Computed values

When scheelite-type HfGeO4(001) covered by fcc Cu(100) is calculated with r²SCAN+rVV10, the smallest cross-interface atomic separation is 2.06 Å and the interface dipole (ID) is 0.587 eV.
We ran r²SCAN+rVV10 on Cmcm ZrSi2(010) on P43212 SiO2(101), fit 3 and found that its smallest cross-interface atomic separation is 2.01 Å and its interface dipole (ID) is -1.38 eV.
When cubic InAs(100) covered by tetragonal FePt(001) is calculated with r²SCAN+rVV10, the smallest cross-interface atomic separation is 2.43 Å and the interface dipole (ID) is -0.993 eV.
We ran r²SCAN+rVV10 on rhombohedral Y6WO12(10-11) covered by rhombohedral Bi4Se3(0001) and found that its smallest cross-interface atomic separation is 2.38 Å and its interface dipole (ID) is 0.529 eV.
When orthorhombic BaZnF4(010) covered by tetragonal Nb3Si2(110) is calculated with r²SCAN+rVV10, the smallest cross-interface atomic separation is 1.86 Å and the interface dipole (ID) is 1.61 eV.
When P42/mbc PdSe(001) on Fd-3m Si(100), fit 2 is calculated with r²SCAN+rVV10, the smallest cross-interface atomic separation is 2.29 Å and the interface dipole (ID) is 0.597 eV.
We ran r²SCAN+rVV10 on monoclinic NdCuS2(011) covered by fcc Pt(100) and found that its smallest cross-interface atomic separation is 2.27 Å and its interface dipole (ID) is 1.17 eV.
We ran r²SCAN+rVV10 on Fm-3m LaMg3(100) on I-42d CaGeN2(001) and found that its smallest cross-interface atomic separation is 2.12 Å and its interface dipole (ID) is 0.212 eV.